PBEsol gives Pd6AuIn5 in Immm a formation energy of -0.49 eV per atom.
PET-OMat-S (machine-learned potential) gives the (10-10) face of MgSc2B6 in No. 191 (film thickness 14.0 Å) a surface energy γ of 2.81 J/m^2.
r2SCAN gives VCr2CoRh4 in No. 139 (remark: doubtful) a mean density of states in a window of roughly ±0.4 eV centred on EF of 1.111 states/eV per atom, a spin polarization ratio near the Fermi energy of 14.25 % and a maximum atom-resolved spin moment of 2.326 Bohr magnetons.
r2SCAN predicts that the (100) face of HfNiSi2 in No. 129 (film thickness 7.3 Å) has a surface energy γ of 2.00 J/m^2.